DFT results

According to r²SCAN, the (010) surface of NiPd5B (Cm) has a surface energy per unit area of 1.7 J/m².

According to GGA-PBEsol, the (110) surface of Nb2Fe (I4/mmm) has a surface energy per unit area of 2.5 J/m².

According to r²SCAN, the Fe11Co2Rh3(211) surface (Pm-3m) has a surface energy per unit area of 2.6 J/m².

According to r²SCAN+rVV10, the (010) surface of RbBC8 (Pm) (remark: may be polar) has a surface energy per unit area of 0.4 J/m².

At the r²SCAN+rVV10 level, the Cs2SrCdI6(10-2) surface (P2_1/c) (remark: perhaps lowered by a distortion) shows a surface energy per unit area of 0.3 J/m².

According to r²SCAN, the CaSmAlTiO6(100) surface (Pc) has a surface energy per unit area of 1.6 J/m².

According to r²SCAN+rVV10, the (110) surface of Fe7Ge (C2/m) has a surface energy per unit area of 2.6 J/m².

According to r²SCAN, the Ba2PbWO6(100) surface (Fm-3m) (remark: perhaps lowered by a distortion) has a surface energy per unit area of 0.5 J/m².

At the r²SCAN+D4 level, the Li2CdGe(111) surface (Fm-3m) shows a surface energy per unit area of 0.7 J/m².

At the r²SCAN level, the YMn2B2(105) surface (I4/mmm) shows a surface energy per unit area of 2.1 J/m².

According to r²SCAN, the CaNi2(10-11) surface (P6/mmm) (spin-paired calculation) has a surface energy per unit area of 1.3 J/m².

According to r²SCAN+rVV10, the chalcopyrite ZnSnAs2(103) surface has a surface energy per unit area of 0.9 J/m².